First-principles data

Formula  Case  Method  Longest O bond length in the first coordination shell [Å]  Lattice strain Δd/d<sub>0</sub> of the (010) planes [%]
zinc silicate phase III  biaxially strained by +1% in the (010) plane  r2SCAN meta-GGA  1.635  -0.950